First-principles data

Compound; Space group; Case; Method; Remark; Net spin on the atom (in its Voronoi cell) [electrons]
ordered Hf0.5Zr0.5O2; Pc; Ga atom occupying a Hf lattice site, polar orthorhombic phase, Hf and Zr in alternate (001) planes, charge +1, spin 1, about C1 symmetry, nucleus: Hf with 7 O at 2.02 to 2.23 Å, 3.76 Å from the atom with the most spin; DD-PBE0 on HSE06 geometries; a lower, rearranged state exists; -0.017
Si (silicon); -; interstitial Tc, charge 0, spin 1/2, about D2d symmetry, nucleus: Si with 4 Si at 2.35 to 2.39 Å and 1 Tc at 2.74 Å, 2.74 Å from the atom with the most spin, mean of 4 alike; DD-PBE0 on HSE06 geometries; sensitive to the k-mesh; 0.008
m-hafnia; -; interstitial Ti, charge -1, spin 1/2, about C1 symmetry, nucleus: Hf with 7 O at 2.10 to 2.28 Å and 1 Ti at 2.58 Å, 2.58 Å from the atom with the most spin; PBEsol on HSE06 geometries; -; 0.186
zircon-type hafnium orthosilicate; -; Hf-site vacancy, charge +2, spin 1, about C2 symmetry, nucleus: Si with 4 O at 1.60 to 1.70 Å, 1.7 Å from the atom with the most spin, mean of 2 alike; DD-PBE0 on HSE06 geometries; the state is in doubt; -0.005
beta-silicon nitride; -; defect pair of a P atom occupying a Si lattice site and an O atom occupying a N lattice site, charge +1, spin 1/2, on the N site with 3 Si at a mean 1.73 Å, about Cs symmetry, nucleus: Si with 4 N at 1.71 to 1.79 Å, 2.76 Å from the atom with the most spin, mean of 2 alike; DD-PBE0 on HSE06 geometries; this charge is never the stable one; 0.002
quartz (silicon dioxide); P3221; defect pair of interstitial O and an As atom occupying a Si lattice site, charge 0, spin 1/2, about C1 symmetry, nucleus: Si with 4 O at 1.61 Å, 3.25 Å from the atom with the most spin; DD-PBE0 on HSE06 geometries; -; 0.000
GaP (gallium(III) phosphide); -; P-site vacancy, charge +2, spin 1/2, about C3v symmetry, nucleus: Ga with 3 P at 2.31 Å, with the most spin, mean of 3 alike; DD-PBE0 on HSE06 geometries; this charge is never the stable one; 0.172
4H-silicon carbide; -; defect pair of interstitial H and a C-site vacancy, 4H polytype, charge 0, spin 1/2, on the quasi-cubic site of C, about Cs symmetry, nucleus: Si with 4 C at 1.87 to 1.90 Å, 3.02 Å from the atom with the most spin, mean of 2 alike; PBEsol on HSE06 geometries; -; 0.014